Computed values

| compound | symmetry | system | theory | remark | result | lab value |
|---|---|---|---|---|---|---|
| BaPd2PAs | P4/mmm | - | DFT (LDA) | doubtful | density of states within about 0.2 eV of the Fermi level 0.432 states/eV per atom | - |
| Sn8CuAu | No. 21 | [100] axis strained uniaxially by +2% | DFT-PBEsol | - | energy relative to the unstrained cell 1.762 meV/atom; uniaxial stress, positive in tension 1.315 GPa | - |
| Ti2Ge | No. 166 | - | DFT (r2SCAN) | - | density of states within about 0.2 eV of the Fermi level 0.560 states/eV per atom; mean Fermi velocity 2.047 10⁵ m/s | - |
| ThCr2Si2-type Ba122 | - | +2.4% biaxial strain parallel to (001) | DFT (LDA) | - | calculated band gap 0.0 eV | unstrained BaFe2As2 (phase not stated): band gap 0 eV (a metal, no gap) |
| Pt2Ta2S5Se3 | No. 6 | - | SCAN | - | density of states within about 0.4 eV of the Fermi level 0.217 states/eV per atom | - |
| Ge5Si7 | No. 156 | - | MACE-MPA-0 (machine-learned potential) | - | formation energy 0.0 eV per atom | - |
| Ga3Al3P4As2 | Pmm2 | - | DFT-PBEsol | - | volume 21 Å³ per atom | - |
| GeBi2Te4 | - | atomically thin sheet, in-plane εxx = εyy = +2% | DFT-PBE | - | mean distance to the nearest neighbour 3.057 Å; height between the outermost atoms 11.12 Å; shortest distance from Te to its first shell of neighbours 2.883 Å; longest distance from Te to its first shell of neighbours 3.360 Å | - |
| VTaCN | No. 160 | - | AM05 | - | calculated band gap 0.0 eV | - |
| Co2RuSi6 | No. 71 | - | DFT (r2SCAN) | - | formation energy -0.4 eV per atom | - |
| FeSi-type ruthenium monosilicide | - | [111] axis strained uniaxially by -3% | DFT-PBEsol | - | volume 13 Å³ per atom | - |
| Pd3Rb2Se4 | No. 70 | - | LAK | - | hole mass (harmonic mean over directions) 1.667 m_e | - |
| chalcopyrite ZnGeAs2 | I-42d | +1.5% biaxial strain in the (001) plane | DFT (r2SCAN) | - | energy relative to the unstrained cell 3.481 meV/atom; mean in-plane stress, positive in tension 1.613 GPa | - |
| MgZn5S3Se3 | P3m1 | - | DFT-PBEsol | - | formation energy -0.8 eV per atom | - |
| ZnCdSn2O4 | No. 123 | - | revTPSS | - | density of states within about 0.2 eV of the Fermi level 0.172 states/eV per atom | - |
| TiWO5 | Amm2 | - | PET-OMAD-S (machine-learned potential) | - | lowest optical phonon at the zone centre (negative if imaginary) -354.1 cm⁻¹ | - |
| Ta2HfO6 | No. 164 | - | DFT-PBEsol | - | volume 10 Å³ per atom | - |
| GaInSbAs | No. 156 | - | rSCAN | - | density of states within about 0.2 eV of the Fermi level 0.085 states/eV per atom | - |
| face-centered cubic platinum | - | - | DFT (r2SCAN) | - | bulk modulus 272 GPa | bulk modulus 275.3 GPa |
| AgInBi | Imm2 | -1% uniaxial strain along [010] | DFT (r2SCAN) | - | volume 25 Å³ per atom | - |
| TaHf2C3 | P-3m1 | - | DFT-PBE | - | formation energy -0.9 eV per atom | - |
| PbGeSiO6 | No. 3 | - | DFT (r2SCAN) | - | mean electron effective mass 0.66 electron masses | - |
| TaW3S7Se | P3m1 | - | GFN1-xTB (tight binding) | - | volume 17 Å³ per atom | - |
| W3MoGeSi7 | Pm | -1% biaxial strain in the (010) plane | DFT (r2SCAN) | - | density of states within about 0.4 eV of the Fermi level 0.104 states/eV per atom; energy relative to the unstrained cell 5.585 meV/atom; mean in-plane stress, positive in tension -6.384 GPa | - |
| Ti2TaZrSi4 | No. 47 | - | PET-OMAD-S (machine-learned potential) | without LO-TO splitting | highest zone-center phonon frequency 379 cm⁻¹ | - |
| Ru5W2Ta3 | No. 10 | at 12 GPa | LDA (VWN) | - | density of states within about 0.2 eV of the Fermi level 0.613 states/eV per atom | - |
| Sc3GaN4 | R-3m | - | PET-OMat-S (machine-learned potential) | - | bulk modulus 198 GPa | - |
| Pd4SiGe3 | Pm | - | DFT-PBE | doubtful: it includes the strain energy of another functional's geometry | formation energy -0.5 eV per atom | - |
| GaScYN3 | No. 156 | - | AM05 | - | volume 12 Å³ per atom | - |
| Ni2BaGeAs | No. 12 | [010] axis strained uniaxially by +2% | DFT-PBEsol | - | density of states within about 0.2 eV of the Fermi level 0.646 states/eV per atom; energy relative to the unstrained cell 2.717 meV/atom; uniaxial stress, positive in tension 2.321 GPa | - |
| ScV3ZnO8 | Cc | - | PBE+U | - | lattice constant a 5.961 Å; lattice constant b 10.36 Å; lattice constant c 9.647 Å; β of the conventional cell 90.70 ° | - |
| Hf2SrPbO6 | No. 38 | - | DFT-PBEsol | doubtful: it includes the strain energy of another functional's geometry | formation energy -3.0 eV per atom | - |